Simulation summary

## c-Si, substitutional N, N↑ − N↓ equivalent to 0 μB at q = +1 and 1 μB at q = 0
HSE06 hybrid DFT results
transition level above valence band (+1/0): 0.47 eV
transition level below conduction band (+1/0): 0.67 eV
experiment: Si (Fd-3m): defect level below the conduction band = 0.045 eV (for N, donor, electrical), defect level below the conduction band = 45 meV (for N, donor, 1s(A1) ground state)

## interstitial Al solute atom in organically modified silicate glass (SiCOH) with two methyl groups to every three Si, average of the lowest-energy sites of the cells
r2SCAN+rVV10 on r2SCAN geometries results
remark: not checked against measurements; the glass is a bond-switching model
transition level above valence band (+2/+1): 0.39 eV
transition level above valence band (+1/0): 4.48 eV